DFT results

tr6-calcium disilicide, Sc$_\text{Ca}$, 1 in 8; PBEsol; substitutional energy 0.20 eV
ordered SrMg$_{0.5}$Zn$_{0.5}$(1 1 0) slab (P4/mmm), 8.2 Å film; PBEsol (remark: doubtful); density of electronic states g(E) within roughly 0.2 eV on either side of the Fermi level 1.038 states/eV per atom